When ZrNiZnAl (P-3m1) is calculated with BEEF-vdW, the density of states N(E) averaged over approximately EF ± 0.2 eV is 0.504 states/eV per atom.

When RhLaAs (P63/mmc, No. 194) is calculated with rev-vdW-DF2, the density of states N(E) averaged over approximately EF ± 0.2 eV is 1.013 states/eV per atom.

We ran rSCAN on CuLa (P63/mmc, No. 194) (on the lattice of LaIr) and found that its density of states N(E) averaged over approximately EF ± 0.2 eV is 1.280 states/eV per atom.

When BaTeSe2 (P4mm, No. 99) (+1% biaxial strain in the (001) plane) is calculated with WC (remark: doubtful: the k-points may have missed a band edge, or a crossing of bands), the density of states N(E) averaged over approximately EF ± 0.2 eV is 0.065 states/eV per atom.

We ran DFT-PBEsol on In4AuPd2 (C2/m, No. 12) (+4.5% shear strain between [010] and [001]) and found that its density of states N(E) averaged over approximately EF ± 0.2 eV is 0.399 states/eV per atom, its strain energy per atom is 4.865 meV/atom and its shearing stress (τ) is 1.530 GPa.

When Ta2Se (P4/nmm) is calculated with DFT-r2SCAN, the density of states N(E) averaged over approximately EF ± 0.2 eV is 0.647 states/eV per atom, the intraband plasma frequency ωp (isotropic average) is 2.744 eV, the unscreened plasma energy in the basal plane is 3.136 eV, the intraband plasma frequency ωp (E ∥ c) is 1.706 eV, the mean ρ0 × λ over crystal directions is 19.79 10⁻¹⁶ Ω m² and the in-plane ρλ product is 15.77 10⁻¹⁶ Ω m².

When Al3V2 (C2/m, No. 12) is calculated with DFT-PBEsol, the density of states N(E) averaged over approximately EF ± 0.2 eV is 0.403 states/eV per atom, the G_VRH is 89.47 GPa, the Hill-averaged Young's modulus is 220.2 GPa, the νH is 0.231, the longitudinal sound velocity vl (polycrystalline) is 7.740 km s⁻¹ and the vt (polycrystal) is 4.580 km s⁻¹.

We ran DFT-r2SCAN on Ir2LaBaGe6 (Amm2, No. 38) (on the lattice of BaSrIr2Ge6) and found that its density of states N(E) averaged over approximately EF ± 0.2 eV is 0.318 states/eV per atom.

When Pd8MoCr (P4/m, No. 83) (on the lattice of CrMoNi8) is calculated with WC, the density of states N(E) averaged over approximately EF ± 0.2 eV is 0.665 states/eV per atom.

We ran MS-PBEl on CrCoN2 (P63mc, No. 186) (on the lattice of CoMoN2) and found that its density of states N(E) averaged over approximately EF ± 0.2 eV is 0.350 states/eV per atom, its spin polarization P close to the Fermi level is -26.80 % and its maximum spin magnetic moment on a single atom is 2.244 μ_B.

We ran TM on TaPd6Al (P4/mmm) and found that its density of states N(E) averaged over approximately EF ± 0.2 eV is 0.138 states/eV per atom.

When AlCuIr2 (Fm-3m, No. 225) is calculated with DFT-PBEsol, the density of states N(E) averaged over approximately EF ± 0.2 eV is 0.962 states/eV per atom, the mean Fermi velocity ⟨vF⟩ is 3.763 10⁵ m/s, the G_VRH is 109.5 GPa, the Hill-averaged Young's modulus is 287.4 GPa, the elastic stiffness c11 is 338.9 GPa and the elastic stiffness c12 is 213.2 GPa.

When HfPt2Se4Te2 (P-3m1) (on the lattice of TiPt2Se4Te2) is calculated with DFT-HSE06 (remark: doubtful), the density of states N(E) averaged over approximately EF ± 0.2 eV is 0.157 states/eV per atom.

When AlCu3 (P4/mmm) is calculated with DFT (LDA), the density of states N(E) averaged over approximately EF ± 0.2 eV is 0.293 states/eV per atom and the mean Fermi velocity ⟨vF⟩ is 10.21 10⁵ m/s.

We ran DFT-r2SCAN on Ir2FeMo (I-4m2, No. 119) and found that its density of states N(E) averaged over approximately EF ± 0.2 eV is 0.837 states/eV per atom and its mean Fermi velocity ⟨vF⟩ is 3.953 10⁵ m/s.

When ZrCu2P2 (P-3m1, No. 164) (+1.5% uniaxial strain along [0001]) is calculated with MS-PBEl, the density of states N(E) averaged over approximately EF ± 0.2 eV is 0.137 states/eV per atom, the strain energy per atom is 1.358 meV/atom and the uniaxial stress (tension positive) is 2.297 GPa.

We ran PBEsol+SOC on VTa4CN4 (P3m1, No. 156) and found that its density of states N(E) averaged over approximately EF ± 0.2 eV is 0.369 states/eV per atom.

When MoAu5 (Cmmm) is calculated with DFT (LDA) (remark: not the ground state), the density of states N(E) averaged over approximately EF ± 0.2 eV is 1.058 states/eV per atom, the spin polarization P close to the Fermi level is -1.71 % and the maximum spin magnetic moment on a single atom is 0.623 μ_B.

When 1T-NiTe2 is calculated with rSCAN, the density of states N(E) averaged over approximately EF ± 0.2 eV is 0.506 states/eV per atom and the mean Fermi velocity ⟨vF⟩ is 5.808 10⁵ m/s.

When Al5W3 (Pmmm, No. 47) (on the lattice of Nb3Al5) is calculated with HSE03, the density of states N(E) averaged over approximately EF ± 0.2 eV is 0.578 states/eV per atom.

We ran HSE12 on Zn2Au2LaMg (P-3m1, No. 164) and found that its density of states N(E) averaged over approximately EF ± 0.2 eV is 0.475 states/eV per atom.

We ran WC on Al4CuAg (P4/mmm, No. 123) (on the lattice of AgCuGa4) and found that its density of states N(E) averaged over approximately EF ± 0.2 eV is 0.257 states/eV per atom.

We ran DFT-r2SCAN on Pd2LaSrP2 (P-3m1, No. 164) and found that its density of states N(E) averaged over approximately EF ± 0.2 eV is 0.228 states/eV per atom.

When Hf4AsGaN2 (P-6m2, No. 187) (on the lattice of Hf4AuGaN2) is calculated with HISS+SOC, the density of states N(E) averaged over approximately EF ± 0.2 eV is 0.305 states/eV per atom.